First-principles data

DFT (r2SCAN) predicts that LaCr12B6 (space group C2/m) has a total magnetic moment per atom of 0.00 μB/atom.
hybrid DFT (HSE06) predicts that CaIrO3-type NaMgF3 has a theoretical energy band gap of 9.26 eV.